Simulation summary

DFT (PBEsol) run on HInO2 (space group Pmn21, no. 31), V_In⁰, cell size N_atoms = 32 finished: net spin moment of the cell = 3 μB, largest spin moment on one atom = 0.558 μB